Calculations on Ti2Te3 in P21/m, No. 11 with r2SCAN+rVV10 yield an elastic constant (C44) of 35.9 GPa, an elastic constant (C55) of 38.5 GPa, an elastic constant (C66) of 30.8 GPa, an elastic constant (C15) of -2.1 GPa, an elastic constant (C25) of 3.0 GPa and an elastic constant (C35) of 5.5 GPa.
Calculations on Sn8Ba13Si6As22 in I-42m, No. 121 with r2SCAN+rVV10 yield a distance to the next valence band of 0.00 eV.
With DFT-r2SCAN, we obtain for Cu2SeCl2 in C2/c, No. 15 an absorption of a small sphere in water (400 to 700 nm) of 27 μm²/μm³ and an absorption of a small sphere in water (700 to 1350 nm) of 10 μm²/μm³.
With DFT-r2SCAN, we obtain for Mg4Ag in R-3m a states at the Fermi level of 0.39 per eV per atom.
Calculations on Au2PdY3 in P4/mmm, No. 123 with DFT-r2SCAN yield a plasma frequency of 5.35 eV, a rms Fermi velocity of 6.11 ×10⁵ m/s, a resistivity times mean free path of 11.2 ×10⁻¹⁶ Ω m², a lowest plasma frequency of 4.91 eV, a highest plasma frequency of 5.56 eV and a resistivity times mean free path along best axis of 10.5 ×10⁻¹⁶ Ω m².
With r2SCAN+U, we obtain for CeGa3B4O12 in R32, No. 155 a distance to the next valence band of its spin of 2.33 eV and a distance to the valence top of the other spin of 2.36 eV.
Calculations on Ni5O6 in C2/m, No. 12 with r2SCAN+U yield a mean Bader basin volume (Ni) of 8.1 Å³ and a mean Bader basin volume (O) of 10.9 Å³.
Calculations on Y3Mg2RhIr2Sn in Amm2 with DFT-r2SCAN yield a colour CIELAB (L*) of 77, a colour CIELAB (a*) of 2, a colour CIELAB (b*) of -5 and a colour CIELAB (C*) of 5.
Calculations on Ru4TaZr5 in P4/mmm, No. 123 with DFT-r2SCAN yield an absorption of a small sphere in water (400 to 700 nm) of 12 μm²/μm³ and an absorption of a small sphere in water (700 to 1350 nm) of 4.6 μm²/μm³.
With r2SCAN+rVV10, we obtain for BaLaAgTe3 in P21/m an electrons per atom (filled shells, Ag 4d) of 9.9, a band centre from the valence band top (filled shells, Ag 4d) of -3.95 eV, an electrons per atom (filled shells, Ba 5p) of 6.0, a band centre from the valence band top (filled shells, Ba 5p) of -13.28 eV, an electrons per atom (filled shells, La 5d) of 1.9 and an electrons per atom (filled shells, La 4f) of 0.2.
Calculations on SnPd2Mg8 in C2/m, No. 12 with DFT-r2SCAN yield an interband ε2 (0.5 eV) of 104, an interband ε2 (0.75 eV) of 84, an interband ε2 (1 eV) of 58, an interband ε2 (1.25 eV) of 43, an interband ε2 (1.5 eV) of 35 and an interband ε2 (2 eV) of 18.
Calculations on La6Si2PBr3 in C2/m, No. 12 with r2SCAN+rVV10 yield an absorption of a small sphere in water (400 to 700 nm) of 14 μm²/μm³ and an absorption of a small sphere in water (700 to 1350 nm) of 17 μm²/μm³.
With r2SCAN+rVV10, we obtain for C28H37N3O9 in P1 an electrons per atom (filled shells, C 2p) of 2.7, a band centre from the valence band top (filled shells, C 2p) of -5.59 eV, an electrons per atom (filled shells, H 1s) of 0.6, a band centre from the valence band top (filled shells, H 1s) of -6.04 eV, an electrons per atom (filled shells, O 2p) of 4.6 and a band centre from the valence band top (filled shells, O 2p) of -4.67 eV.
Calculations on Y2CrVO8 in F222 with r2SCAN+U yield a net magnetic moment of 0.08 μB per atom.
Calculations on Mg3Pt4In in I4/mmm with DFT-r2SCAN yield a states at the Fermi level per eV per atom of its element (Pt 5d) of 0.12, a states at the Fermi level per eV per atom of its element (In 5s) of 0.058 and a states at the Fermi level per eV per atom of its element (In 5p) of 0.35.
Calculations on Sn3NiSr in Cmmm, No. 65 with DFT-r2SCAN yield an interband ε2 (0.5 eV) of 40, an interband ε2 (0.75 eV) of 25, an interband ε2 (1 eV) of 21, an interband ε2 (1.25 eV) of 18, an interband ε2 (1.5 eV) of 16 and an interband ε2 (2 eV) of 19.
Calculations on Au8Ag4Ca in I4/mmm, No. 139 with DFT-r2SCAN yield an interband ε2 (0.5 eV) of 94, an interband ε2 (0.75 eV) of 85, an interband ε2 (1 eV) of 41, an interband ε2 (1.25 eV) of 24, an interband ε2 (1.5 eV) of 16 and an interband ε2 (2 eV) of 7.3.
Calculations on TiF3 (titanous fluoride) in Cmmm, No. 65 with r2SCAN+U yield a largest spin moment within a sphere of 0.72 μB.
With DFT-r2SCAN, we obtain for Y2AsO in R-3m an absorption of a small sphere in water (400 to 700 nm) of 19 μm²/μm³ and an absorption of a small sphere in water (700 to 1350 nm) of 15 μm²/μm³.
With DFT-r2SCAN, we obtain for AlMnLaGe2 in I-4m2, No. 119 an elastic constant (C11) of 158 GPa, an elastic constant (C12) of 42.9 GPa, an elastic constant (C13) of 44.8 GPa, an elastic constant (C33) of 128 GPa, an elastic constant (C44) of 48.5 GPa and an elastic constant (C66) of 68.1 GPa.
With DFT-r2SCAN, we obtain for Cu8As in I4/mmm, No. 139 a bulk modulus of 150 GPa.
Calculations on ZnTeI in C2/m, No. 12 with r2SCAN+rVV10 yield a hole density of states mass of 0.91 m_e, an effective density of valence states at 300 K of 2.2e+19 per cm³ and a distance to the next valence band of 0.63 eV.
With r2SCAN+rVV10, we obtain for PrLaBr5 in P21/m, No. 11 a volume of 31.5 Å³ per atom.
Calculations on ZnRu5Zr2B2 in P4/mbm, No. 127 with DFT-r2SCAN yield a mean Bader basin volume (Zr) of 12.2 Å³, a mean Bader basin volume (Ru) of 16.3 Å³, a mean Bader basin volume (Zn) of 11.8 Å³ and a mean Bader basin volume (B) of 7.7 Å³.
Calculations on BiAu5Ag6 in Cmmm, No. 65 with DFT-r2SCAN yield a permittivity at 633 nm (ε1) of -20 and a permittivity at 633 nm (ε2) of 11.
With r2SCAN+rVV10, we obtain for C16H24Cl4CuN2 in C2, No. 5 an electrons per atom (filled shells, N 2p) of 3.9, a band centre from the valence band top (filled shells, N 2p) of -7.80 eV, an electrons per atom (filled shells, H 1s) of 0.6, a band centre from the valence band top (filled shells, H 1s) of -5.91 eV, an electrons per atom (filled shells, Cu 3d) of 9.4 and a band centre from the valence band top (filled shells, Cu 3d) of -2.01 eV.
With DFT-r2SCAN, we obtain for RhNbP in P-62m, No. 189 a wavelength (dip in reflectance) of 420 nm and a reflectance (dip in reflectance) of 46 %.
With DFT-r2SCAN, we obtain for Ga2ScLa2 in C2/m, No. 12 a volume of 27.4 Å³ per atom.
With r2SCAN+rVV10 shifted to the HSE06 gap, we obtain for PtSn(NH3)4Cl6 in Cmce a refractive index at long wavelengths of 1.74, an electronic permittivity of 3.04, a refractive index at 589 nm of 1.77, a birefringence at long wavelengths of 0.013, a birefringence at 589 nm of 0.018 and a Abbe number of 33.
With DFT-r2SCAN, we obtain for InRuNiMg in F-43m, No. 216 a colour CIELAB (L*) of 78, a colour CIELAB (a*) of 1, a colour CIELAB (b*) of 4 and a colour CIELAB (C*) of 5.
Calculations on Hf3Pd12Al in P4/mmm with DFT-r2SCAN yield a mean Bader basin volume (Hf) of 12.3 Å³, a mean Bader basin volume (Pd) of 16.9 Å³ and a mean Bader basin volume (Al) of 8.2 Å³.
With DFT-r2SCAN, we obtain for PbAlRuO6 in P-31c a nearest neighbours (Al–O) of 1.89 Å, a nearest neighbours (Ru–O) of 1.94 Å and a nearest neighbours (Pb–O) of 2.21 Å.